Simulation summary

1. bcc Mo(100) capped with a thin melt-quenched Al2O3 layer, overlayer of 50 atoms/nm², configurational average (n = 2), 159 Å² surface supercell: LAK + Boltzmann transport (remark: the same calculation in r2SCAN missed its lab check; a learned potential made the layer; the bare face reconstructs in this cell) diffuseness 1 - p of electron scattering (share of drift momentum lost, 0 if specular) 0.850, added resistivity times thickness per surface of a thick film 11.43 μΩ cm nm
2. Al2O3 on GaN(0001), N atom (bonded to 3 Ga at 1.93 to 1.97 Å and 1 Al at 1.98 Å; 3.5 Å from the defect's centre; 0.8 Å into the GaN from the interface at the N face (000-1) of GaN) at interstitial H (charge +1; 2.3 Å into the GaN from the interface at the N face (000-1) of GaN) in a stack: PBEsol ΔSCF on HSE06 geometries (remark: atoms' shifts narrowly missed their lab check; one small model of the interface; the glass has partly ordered) core-level N 1s binding-energy shift (relative to the same atom without the defect) 0.38 eV, initial-state part of the N 1s shift (relative to the same atom without the defect) 0.39 eV, final-state (screening) part of the N 1s shift (relative to the same atom without the defect) -0.01 eV
3. cubic GaAs in F-43m, (111) ISF, 3% tensile strain normal to the plane, including the work done against the constant normal stress: r2SCAN expansion normal to the fault 0.024 Å, step in an electron's potential energy across the fault (going towards the cation face) -0.001 eV
4. gaseous AlMe2(PH3)⁻, singlet, anion of: dimethyl(phosphine)aluminium: ωB97X-D3(BJ) zero-point energy 2.595 eV
5. cyclo[CH2CH2CH2CH2CH2]_ads → cyclo[CH2CH2CH2CH2CH]_ads + H_ads at the rhodium (211) surface: harmonic transition-state theory on optB88-vdW//rev-vdW-DF2 (remark: the same calculation in rev-vdW-DF2 missed its lab check on barriers) log10 of the forward rate constant in s⁻¹ (200 °C) 8.4, log10 of the forward rate constant in s⁻¹ (300 °C) 9.1, log10 of the forward rate constant in s⁻¹ (400 °C) 9.5, log10 of the backward rate constant in s⁻¹ (300 °C, per site at unit coverages) 6.2, log10 of the reaction probability per collision from the gas (300 °C) -0.5
6. melt-quenched amorphous InGaZnO4 (quench rate 270 K/ps), Ga atom (neighbours O at 1.81, 1.85 and 1.99 Å; H at 1.55 Å; nearest metal Zn at 2.70 Å; 1.55 Å from the defect) at interstitial H (charge -1; as H on metal; nearest metals Ga at 1.6 Å, Zn at 3.0 Å, In at 3.0 Å, Zn at 3.1 Å and Ga at 3.2 Å): HSE06 on r²SCAN geometries (remark: such values missed their lab check; a learned potential made the glass; usually not the lowest form at this charge; includes a lasting rearrangement of the glass) quadrupole coupling C_Q of ⁷¹Ga 34.8 MHz, field-gradient asymmetry η 0.67
7. the reaction CH3CH(CH3)NCHCHNC(CH3)CH3* → CH3CH(CH3)NCHCHNC(CH2)CH3* + H* on Al/Ni-terminated NiAl(110): RPBE//rev-vdW-DF2 (remark: not checked against measurements) reaction energy (each species adsorbed separately) 0.61 eV
8. organosilicate glass (SiCOH) with 25% of the bridging O atoms replaced by CH2 (Si32C16O48H32 supercell), one H2 molecule, closest guest–host pair H···O at 2.25 Å, in one cell's bottleneck, bounded by a ring of 7 Si plus 7 O and centred 2.48 Å from the nearest atom of the glass without the guest: transition-state theory on r²SCAN+rVV10 (remark: not checked against measurements; the glass is a bond-switching model; uncertain by an order of magnitude or more; a real film may be far more permeable) log10 of the permeability in mol/(m s Pa) (that cell's, dilute gas, 25 °C) -16.2, log10 of the permeability in mol/(m s Pa) (that cell's, dilute gas, 200 °C) -15.0, log10 of the permeability in mol/(m s Pa) (that cell's, dilute gas, 400 °C) -14.4
9. Pca2_1 Hf0.5Zr0.5O2 (011) slab in vacuum (10 cation layers), polarization along the c axis, alternating Hf/Zr layers, bare surfaces: r²SCAN+rVV10 (remark: not checked against measurements; it may have no barrier to the lower form; only metastable) mean bond length of O bound to 2 cations (at the polarization's negative face) 2.00 Å, mean Bader charge of O bound to 2 cations (at the polarization's negative face) -1.25 e, mean bond length of O bound to 3 cations (at the polarization's negative face) 2.12 Å, mean Bader charge of O bound to 3 cations (at the polarization's negative face) -1.31 e
10. AlH3Cl* dissociation to AlH2Cl* + H* on the IrAl(110) surface exposing both Al and Ir: optB88-vdW//rev-vdW-DF2 (remark: the same calculation in rev-vdW-DF2 missed its lab check; a bond is so stretched that an adsorbate may be little more than its pieces; the barrier may be too low, as DFT didn't follow the whole path) activation barrier from the adsorbed reactant 0.24 eV
11. hydroxylated monoclinic HfO2(-111), with 2.3 terminal OH and 2.3 bridging OH per nm², C atom (in C9H17HfN2O3; bonded to 2 H, N and O) of the adsorbed product of the step O-Hf(C5H5)(NMe2)2* + O3 → O-Hf(C5H5)(NMe2)(NMeCH2-OOOH)* (earlier: HfCp(NMe2)3 binds at O-H and loses NMe2 as HNMe2), coverage 0.76 per nm²: r²SCAN on r²SCAN+rVV10 geometries (remark: the product may have lower forms) Bader charge of C (ground state) 0.79 e, Bader charge of C (with the core hole, counting its charge) -0.30 e, adsorbate's gain of Bader electrons with the core hole (which overstates the charge transfer) 0.17
12. a free-standing (110) film of 4 cation layers cut from rutile (P42/mnm) GeO2, 2×1 cell, with 2 × (O replaced by 2 F) on each face per 36 Å² cell: r²SCAN+rVV10 (remark: not checked against measurements; the k-mesh can miss a band edge) electron affinity (from the bulk band edge, mean of both faces) 7.21 eV
13. aqueous complex formation ([Ni(H2O)6]^2+ + CH2N5^- = [Ni(CH2N5)(H2O)5]^+ + H2O), ligand, in any protonation state: 5-aminotetrazolate: LC-ωPBE-D3(BJ)/SMD//B3LYP-D4 with no outer waters (remark: the same calculation in ωB97M-V/SMD missed its lab check; the method's mean absolute error on like measurements is 8.8 log units) log10 of the binding constant at 25 °C 7.7
14. an adlayer of SiH on Si-terminated C54-TiSi2(111), 1.36 nm² cell: optB88-vdW//rev-vdW-DF2 (remark: not checked against measurements; lies above a mixture of thinner and denser layers in rev-vdW-DF2) mean formation energy per adsorbate (4.4 per nm², against SiH4(g) and H2(g)) -0.22 eV
15. an O vacancy with added 2 H near the interface of amorphous Al2O3 on bixbyite In2O3(001), 1.9 Å into the amorphous Al2O3 from interface 1: r2SCAN (remark: one site in one model; includes a wider rearrangement of the stack; a lower structure may be missing; the passivant doesn't stay bonded at the defect; not checked against measurements) passivation reaction energy (negative if exothermic) exchanging atoms with H2 molecules (Fermi level at mid-gap of bixbyite In2O3) -1.92 eV
16. rhombohedral MgIr3Si7 in R-3c, geometry optimized at the r²SCAN level: r²SCAN + Boltzmann transport with a constant mean free path (remark: this method missed its lab check) ordinary weak-field Hall coefficient at 295 K (negative if electron-like) (field along a) 6.52 ×10⁻¹⁰ m³/C, ordinary weak-field Hall coefficient at 295 K (negative if electron-like) (field along c) 9.33 ×10⁻¹⁰ m³/C, ordinary weak-field Hall coefficient at 295 K (negative if electron-like) (averaged over directions) 7.46 ×10⁻¹⁰ m³/C
17. wurtzite ZnO co-doped with Na (16.7% of cation sites) and Al (16.7% of cation sites), no applied stress, one SQS realization with cell contents Zn32Na8Al8O48: PBEsol (remark: not checked against measurements; the gap is narrow, which makes responses unsure) static permittivity perpendicular to c (at fixed strain) 9.24, static permittivity along c (at fixed strain) 10.04
18. gas-phase dissociative ionization e⁻ + Mg(NMe2)(OH) → Mg(NMe2)⁺ + OH + 2 e⁻: ωB97M-V//ωB97X-D3(BJ) (remark: not checked against measurements; a ground state's spin is unsure) thermochemical threshold energy at 0 K 11.56 eV
19. Co (0001), bare, reaction Ru(EtCp)2 → C14H17Ru* + H* (by C-H scission; Ru(EtCp)2 = bis(ethylcyclopentadienyl)ruthenium) at a full inhibitor layer of butanal (bound by butanal → C4H7O* + ½ H2; 6.1 per nm²), less one molecule per cell,, surface cell area 1.47 nm²: r²SCAN+rVV10 (remark: not checked against measurements; the reference layer relaxed to a lower form) transition-state energy (relative to the separated reactants) 0.93 eV, activation barrier (from the adsorbed state) 1.37 eV, shift of the transition-state energy by the inhibitor (inhibited less uninhibited surface, each at its best site) 1.54 eV, reaction energy (from the separated reactants to the adsorbed products) 0.64 eV
20. diamond-cubic Ge in Fd-3m, Rh on Ge's site, net spin 1 μB at charge 0 and 0 μB at charge -1: HSE06 transition level above valence band (0/-1) 0.43 eV, transition level below conduction band (0/-1) 0.36 eV
21. NiSi(010) without adsorbates, in the Pnma convention that takes b as the shortest axis, reaction HfCl4 → HfCl3* + Cl* at a full inhibitor layer of butanethiol (bound by BuSH → C4H9S* + H*; 4.4 per nm²), surface cell area 1.13 nm²: optB88-vdW//r²SCAN+rVV10 (remark: not checked against measurements; from a constrained structure, not a true saddle; the slab has a lower form) transition-state energy (relative to the separated reactants) 0.22 eV, activation barrier (from the adsorbed state) 1.02 eV, shift of the transition-state energy by the inhibitor (inhibited less uninhibited surface, each at its best site) 1.48 eV
22. SiO2 (amorphous, Si-CH3 coverage 4.1 nm⁻²), O atom (in CO2; bonded to C, and to Si of the surface) of reacted CO2 (turned into C2H3O2 (with CH3 from the slab, on Si)), coverage = 0.69/nm2: PBEsol ΔSCF on r²SCAN+rVV10 geometries (remark: not checked against measurements; one small patch, and a learned potential made the glass; other products may be lower) core-level O 1s binding-energy shift (relative to O bonded to C in gaseous CO2) -3.53 eV
23. N2H4 adsorbed on bare rutile-phase TiO2(110), intact molecule, surface coverage 0.87 nm^-2: r²SCAN+rVV10 deformation energy of the surface 0.51 eV, deformation energy of the adsorbate 0.19 eV, interaction energy of the deformed adsorbate and surface -2.68 eV, nonlocal dispersion term of the adsorption energy -0.29 eV, zero-point energy change on adsorption 0.12 eV, highest harmonic wavenumber of the adsorbate 3497 cm-1
24. Al0.67Sc0.33N (wurtzite), La content 16.7% of cation sites, (0001) film, -3% biaxial strain, one Al24Sc16La8N48 SQS: HSE06 on r²SCAN+rVV10 geometries (remark: this method missed its lab check) theoretical band gap (counting any defect levels) 3.2 eV